Computed values

We ran r2SCAN+DMFT at 600 K with a fixed double counting, paramagnetic on FeAl6Ge2 (P-62m) and found that its DMFT gap in the paramagnetic phase is 0.0 eV, its effective mass enhancement from dynamical mean-field theory is 1.12, its Sommerfeld coefficient γ per formula unit from DMFT is 6.1 mJ/(mol K²), its largest equal-time local moment along one axis in DMFT is 1.58 μ_B and its maximum persistent local magnetic moment along one axis in the paramagnetic state (DMFT) is 0.14 μ_B.

When ZrNb2O6 (P42/mnm) (no spin) is calculated with r2SCAN meta-GGA, the enthalpy of formation is -3.02 eV atom⁻¹.